First-principles data

SrAl₂B₂O₇ (R32, no. 155), neutral v(B), 36-atom host supercell
functional: revTPSS
net spin moment of the cell: 3 μB
largest spin moment on one atom: 0.770 μB

ordered In₀.₂₅Al₀.₇₅As (Amm2, no. 38), neutral v(As) (next to 4 Al), 32-atom host supercell
functional: DFT-PBE
remark: doubtful: the moment doesn't fit the electron count, so bands are partly filled on this k-mesh
net spin moment of the cell: 0.797 μB
largest spin moment on one atom: 0.060 μB

Ga3Al2N5 (R3m), neutral Al vacancy (site 2 of 2), 40-atom cell
functional: DFT (LDA)
remark: doubtful: the moment doesn't fit the electron count, so bands are partly filled on this k-mesh
net spin moment of the cell: 1.876 μB
largest spin moment on one atom: 0.634 μB

In₂AlN₃ (Cmc2₁, no. 36), neutral v(Al), 24-atom host supercell
functional: DFT-PBE
remark: doubtful: the moment doesn't fit the electron count, so bands are partly filled on this k-mesh
net spin moment of the cell: 2.877 μB
largest spin moment on one atom: 0.484 μB

ordered Ga₀.₅Al₀.₅As (P3m1, no. 156), Pb(Ga) (site 2 of 3), substituted fraction x = 1/9
functional: optB88-vdW
remark: doubtful
net spin moment of the cell: 0.217 μB
largest spin moment on one atom: 0.035 μB

ordered AlP₀.₆Sb₀.₄ (I4̄m2, no. 119), neutral v(Sb), 30-atom host supercell
functional: DFT-PBEsol
remark: doubtful: the moment doesn't fit the electron count, so bands are partly filled on this k-mesh
net spin moment of the cell: 0.738 μB
largest spin moment on one atom: 0.028 μB

Cd3Se2Te (P3m1), Sb substituting for Te, 1 in 4
functional: DFT-PBE
remark: doubtful: the moment doesn't fit the electron count, so bands are partly filled on this k-mesh
net spin moment of the cell: 0.669 μB
largest spin moment on one atom: 0.142 μB

Al₅BN₆ (R3, no. 146), neutral Bᵢ, 48-atom host supercell
functional: BLYP
net spin moment of the cell: 1 μB
largest spin moment on one atom: 0.482 μB

Mg2ZnO3 (P-3m1), N substituting for O (next to 3 Mg and 3 Zn), 1 in 12
functional: DFT-PBE
net spin moment of the cell: 1 μB
largest spin moment on one atom: 0.444 μB

ordered W₀.₇₅Mo₀.₂₅Se₂ (Pmm2, no. 25), Cl(Se) (site 3 of 4), substituted fraction x = 1/16
functional: PBE+D3(BJ)
remark: doubtful
net spin moment of the cell: 0.184 μB
largest spin moment on one atom: 0.035 μB

ordered MoSe₀.₅Te₁.₅ (P3m1, no. 156), neutral v(Se), 24-atom host supercell
functional: rev-vdW-DF2
net spin moment of the cell: 0.010 μB
largest spin moment on one atom: 0.003 μB

GaSc₃O₆ (R3̄, no. 148), Pb(Sc) (site 1 of 2), substituted fraction x = 1/12
functional: DFT-PBE
net spin moment of the cell: 1 μB
largest spin moment on one atom: 0.155 μB

CaAs₂O₆ (P3̄1m, no. 162), Ge(As), substituted fraction x = 1/6
functional: DFT-r2SCAN
net spin moment of the cell: 1 μB
largest spin moment on one atom: 0.096 μB

ScFeO₃ (R32, no. 155), Hf(Sc), substituted fraction x = 1/8
functional: DFT-PBE
remark: not the ground state
net spin moment of the cell: 35 μB
largest spin moment on one atom: 3.970 μB

half-Heusler TiPtSn (F-43m), neutral Ti-on-Pt antisite, 24-atom cell
functional: DFT-PBEsol
net spin moment of the cell: 4 μB
largest spin moment on one atom: 1.148 μB

ZnSnO3 (R32), neutral Zn vacancy, 40-atom cell
functional: TPSS
net spin moment of the cell: 2 μB
largest spin moment on one atom: 0.227 μB